amorphous In-Ga mixed oxide with a molar In-to-Ga ratio of 3:1, In atom (bonded to 6 O at 2.12 to 2.52 Å), defect-free, quenched sample 8 | LAK on r2SCAN geometries (remark: such values missed their lab check, which had only other elements; a learned potential made the glass) | ¹¹⁵In NQCC (C_Q): 254 MHz
amorphous phase of In-Ga-Zn-O with 1:1:2 cation stoichiometry, In atom (bonded to 5 O; 3.01 Å from the defect) at interstitial H (charge -1; as H on metal; nearest metals Zn at 1.7 Å, Zn at 1.8 Å, Zn at 2.8 Å, Zn at 3.0 Å and In at 3.0 Å) | r²SCAN (remark: such values missed their lab check, which had only other elements; a learned potential made the glass; usually not the lowest form at this charge) | ¹¹⁵In NQCC (C_Q): 297 MHz | EFG asymmetry parameter η: 0.71
amorphous In-Ga oxide (In:Ga = 1:2), In atom (bonded to 6 O; to 5 O without the defect; 2.01 Å from the defect) at an O vacancy with two H 3.5 and 4.1 Å away (charge 0; as two H on metals; the missing O was bonded to 1 In and 2 Ga; the metals nearest to the vacant site are Ga at 2.0 Å, In at 2.0 Å, Ga at 2.3 Å, In at 3.0 Å and In at 3.5 Å) | HSE06 on r2SCAN geometries (remark: such values missed their lab check, which had only other elements; a learned potential made the glass) | ¹¹⁵In NQCC (C_Q): -273 MHz
amorphous In-Zn mixed oxide with a molar In-to-Zn ratio of 1:2, In atom (bonded to 5 O; to 6 O without the defect; 3.42 Å from the defect) at an O vacancy with two H 4.3 Å away (charge 0; as two H on metals; the missing O was bonded to 4 In; the metals nearest to the vacant site are In at 2.2 Å, In at 2.7 Å, In at 2.7 Å, In at 2.9 Å and Zn at 3.0 Å) | HSE06 on r2SCAN geometries (remark: such values missed their lab check, which had only other elements; a learned potential made the glass; includes a lasting rearrangement of the glass) | ¹¹⁵In NQCC (C_Q): 273 MHz